DFT results

Crystal; Method; Remark; Result
amorphous Hf63Ba37 oxynitride with 41% N; r2SCAN; a learned potential made the glass; static dielectric constant 17.4
amorphous Si70B24Al6 oxynitride with 17% N; r2SCAN; a learned potential made the glass; static dielectric constant 4.45
glassy Hf0.51Si0.29Ta0.2O2.1; r2SCAN; a learned potential made the glass; static dielectric constant 12.3
glassy As0.22Se0.78; a learned potential; -; "density 4.180 g/cm³; number density 32.24 atoms/nm³; mean coordination 2.223"
glassy Sb0.4Te0.52S0.08; r2SCAN+rVV10; a learned potential made the glass; "density 5.664 g/cm³; Young's modulus 19.8 GPa; mean coordination 2.62; mean bond length 2.841 Å; formation energy -0.0241 eV/atom"
glassy Si0.75Zr0.19P0.06O2.03; r2SCAN; a learned potential made the glass; static dielectric constant 5.27
amorphous Si63Al37 oxynitride with 29% N; r2SCAN with HSE06's shift; a learned potential made the glass; "calculated Tauc gap 5.45 eV; refractive index at 633 nm 1.711"
glassy Al0.53Ba0.35Mg0.12O1.265; r2SCAN; a learned potential made the glass; static dielectric constant 11.1